- ScHfInN (space group P-6m2): DFT (r2SCAN) D_calc 8.65 g cm⁻³, ΔE vs. competing phases -2 meV per atom, cohesive energy (E_coh) 5.67 eV per atom, DOS at E_F 0.22 per eV per atom
- rhombohedral ScV(BO3)2 (space group #148): hybrid DFT (HSE06) calculated band gap 3.43 eV
- hexagonal MgWN2 (space group #194): DFT (r2SCAN) magnetic moment per atom 0.00 μB per atom
- cubic Cu12Ti4SiO16 (space group #197): r2SCAN with independent particles and HSE06's gap reciprocal dispersive power 15.5, spread of the absorption onset energy E_onset between polarisations 0.00 eV, electronic contribution to the relative permittivity at the independent-particle level 3.42, maximum theoretical power conversion efficiency (PCE) of a solar absorber layer 500 nm thick 0.7 %, α(589 nm) 0.00 per μm
- Li4In3AlSi4 (space group P-43m): G0W0 from r2SCAN (with r2SCAN's spin-orbit coupling added) calculated lowest direct energy gap at the G0W0 level including spin–orbit interaction 0.78 eV, calculated direct QP gap minus fundamental QP gap (G_0W_0, SOC included) 0.02 eV
- Li2BaGeS4 (space group I-42m), (110) surface: DFT (r2SCAN) surface formation energy 0.53 J/m^2
- orthorhombic CrV2O4 (space group #74): r2SCAN+U maximum local moment m_max 2.43 μ_B, saturation magnetisation μ_0M_s 0.00 T, energy gain of the FM state over the most stable alternative spin configuration -62 meV per magnetic atom
- La2MgO4 (space group Cmce), (001) surface: DFT (r2SCAN) surface formation energy 1.11 J/m^2
- cubic Ba2AuAs (space group #225), temperature: 300: Boltzmann equation in r2SCAN+rVV10 r²SCAN+rVV10 κ_l,avg at T = 300 K 1.01 W m-1 K-1, lattice thermal conductivity along the least conductive direction at 300 K (BTE, r2SCAN) 1.01 W m-1 K-1, max/min LTC anisotropy at 300 K (DFT-r2SCAN + BTE) 1.00, average phonon linewidth-to-frequency ratio at 300 K from the Boltzmann transport equation with r2SCAN 3.79 %, r2SCAN BTE coherent share of κ_lat at 300 K 8.42 %
- cubic ordered Cs0.875Li0.125Pb (space group #205): r2SCAN+rVV10 magnetic moment per atom 0.00 μB per atom
- rhombohedral Ir4Bi3Sb2S3 (space group #146): r2SCAN+rVV10 atomic volume 20.2 Å3/atom
- tetragonal Ga4GeSb2Se (space group #121): r2SCAN+rVV10 D_calc 5.39 g cm⁻³, ΔE vs. competing phases 27 meV per atom, cohesive energy (E_coh) 3.31 eV per atom
- Nd4Zn12PbSnGe4 (space group Pmm2): DFT (r2SCAN) incompressibility 77 GPa
- α-silicon nitride, gap: HSE06, wavelength: 589, thickness: 500: r2SCAN with independent particles and HSE06's gap, at long wavelengths independent-particle refractive index in the long-wavelength limit 1.96, zero-frequency birefringence at the independent-particle level 0.011; vs observed: refractive index = 2.1 (α, single crystal)
- monoclinic Ba2MgO3 (space group #15), (10-1) facet: DFT (r2SCAN) surface formation energy 0.70 J/m^2
- MnFe6Ge2 (space group P-3m1), (01-12) surface: DFT (r2SCAN) surface formation energy 1.97 J/m^2
- ErNiZnSi2 (space group Cmmm), (131) surface, no spin: DFT (r2SCAN) WF 4.06 eV
- cubic Li3Bi3Te2O12 (space group #230): hybrid DFT (HSE06) calculated band gap 4.46 eV
- tetragonal Li2O (lithium oxide) (space group #141), temperature: 300, grain: 20: hybrid DFT (HSE06) lattice thermal conductivity along the c axis at 300 K (BTE, HSE06) 13.16 W m-1 K-1
- Cs14Rb4O7 (space group P-3), wavelength: 633, thickness: 10: DFT (r2SCAN) colour coordinate a* 4, colour coordinate b* 30, C* 30, solar absorptivity of a planar surface 78 %, luminous transmittance in daylight (10 nm film) 80 %, bandwidth of hyperbolic dispersion 0.47 eV
- monoclinic LuBN2 (space group #4): DFT (r2SCAN) D_calc 7.93 g cm⁻³, ΔE vs. competing phases 148 meV per atom, cohesive energy (E_coh) 6.60 eV per atom
- YIn4O6 (space group I4/mmm), spin-orbit: if heavy: isotropic Eliashberg theory in r2SCAN superconducting T_c within the isotropic approximation to Eliashberg theory 0.1 K
- MgCdS2 (space group P-4m2): TASK calculated offset of the lowest direct gap above the band gap from the TASK meta-GGA 0.00 eV
- monoclinic ordered In0.5Ga0.5S (space group #10), (101) facet: r2SCAN+rVV10 (remark: perhaps lowered by a distortion) surface formation energy 0.56 J/m^2